Simulation summary

formula & symmetry & case & method & remark & result \\
\hline
Ag$_6$CdBr$_8$ & Fm$\bar{3}$m & - & r2SCAN+rVV10 & - & magnetic moment 0.00 μB per atom \\
Bi$_{16}$GeO$_{19}$(SO$_3$)$_7$ & P1 & (001) slab & DFT (r2SCAN) & may be polar & surface energy 0.53 J/m² \\